Calculated properties

[r2SCAN+rVV10] wurtzite AlN with Zr on 6.25% of the cation sites and compensating vacancies on 2.08% of the cation sites, (0001) film at -3% biaxial strain, one quasi-random Al44Zr3N48 cell, single domain (remark: not checked against measurements): 33 component of the piezoelectric stress tensor e = 1.91 C/m2, 31 component of the piezoelectric stress tensor e = -0.91 C/m2, 15 component of the piezoelectric stress tensor e = -0.53 C/m2, effective piezoelectric stress coefficient e31,f of a clamped film = -1.56 C/m2